{"formula": "pristine (-111) facet of m-HfO2", "case": "Si atom (bonded to H and 3 N, and to O of the surface) of intact adsorbed SiH(NMe2)3, adsorbed at an areal density of 0.76/nm²", "xc": "HSE06 ΔSCF on r2SCAN+rVV10 geometries", "remark": "not checked against measurements", "Si 2p3/2 BE shift relative to Si bonded to H and 3 N in gaseous SiH(NMe2)3 [eV]": 0.84}